Simulation summary

According to SevenNet-l3i5 (machine-learned potential), tantalum zinc carbide (Ta2Zn2C) [R-3m, no. 166] (remark: without LO-TO splitting) has an ω_max(Γ) of 575 cm⁻¹. At the DFT-PBEsol level, Ca8Pd [Fm-3m] (remark: without LO-TO splitting) shows an ω_max(Γ) of 206 cm⁻¹. According to MACE-MPA-0 (machine-learned potential), S7 Si2 Y2 [C2/m, no. 12] (remark: without LO-TO splitting) has an ω_max(Γ) of 452 cm⁻¹. According to PET-MAD-S 1.6 (machine-learned potential), niobium titanium selenide (NbTiSe4) [Cmmm, no. 65] (remark: without LO-TO splitting) has an ω_max(Γ) of 296 cm⁻¹.